When Hf2V3Cr (space group R-3m) is calculated with DFT (PBE), the net magnetic moment μ is 0.00 μB per atom.

When Ti2TcAu (space group Fm-3m) is calculated with DFT (r2SCAN), the net magnetic moment μ is 0.00 μB per atom.

We ran DFT (r2SCAN) on NaAl(CO3)(OH)2 (space group Imma) and found that its net magnetic moment μ is 0.00 μB per atom.

We ran DFT (r2SCAN) on matlockite-type CaHCl and found that its net magnetic moment μ is 0.00 μB per atom.

We ran DFT (PBE) on VMoCo2 (space group Fm-3m) and found that its net magnetic moment μ is 1.10 μB per atom.

We ran r2SCAN+U on Ba2CoTaO6 (space group I4/mmm) and found that its net magnetic moment μ is 0.00 μB per atom.

We ran DFT (PBE) on ZnH2P2O5 (space group I41) and found that its net magnetic moment μ is 0.00 μB per atom.

We ran DFT (PBE) on GdMg6 (space group R-3m) and found that its net magnetic moment μ is 0.00 μB per atom.